Computed values

According to r2SCAN, a Be substitutional on B (Be(B)) in Al7BN8 [Cm] (an ordered alloy) has a closest beryllium–nitrogen distance, charge state 0 of 1.69 Å and a Δr(Be) from the lattice site, q = 0 of 0.44 Å.

According to HSE06, Be on In's site in InAl7N8 [Cm] (an ordered alloy) has a closest beryllium–nitrogen distance, charge state 0 of 1.71 Å, a Δr(Be) from the lattice site, q = 0 of 0.42 Å, a closest beryllium–nitrogen distance, charge state -1 of 1.81 Å and a Δr(Be) from the lattice site, q = -1 of 0.03 Å.

According to r2SCAN, Be on Si's site in β-Si3N4 [P63/m] has a closest beryllium–nitrogen distance, charge state 0 of 1.72 Å, a Δr(Be) from the lattice site, q = 0 of 0.01 Å, a closest beryllium–nitrogen distance, charge state -1 of 1.71 Å, a Δr(Be) from the lattice site, q = -1 of 0.07 Å, a closest beryllium–nitrogen distance, charge state -2 of 1.73 Å and a Δr(Be) from the lattice site, q = -2 of 0.01 Å.